Calculated properties

Within PBE+D3(BJ), Ta substituting for Sn in SnPtTe4 [P2/m] (1 in 4) is found to have an a-axis lattice constant of 5.510 angstrom, a lattice parameter b of 4.133 angstrom, a c-axis length of 7.088 angstrom, a ⟨d⟩ from the doped site to its 6 NNs of 2.783 angstrom and a relative change in volume per atom of -0.223 %. Within PBEsol, monoclinic ordered Hf₀.₅Zr₀.₅O₂ [P2₁, No. 4] is found to have an a-axis lattice constant of 5.103 angstrom, a lattice parameter b of 5.187 angstrom and a c-axis length of 5.269 angstrom.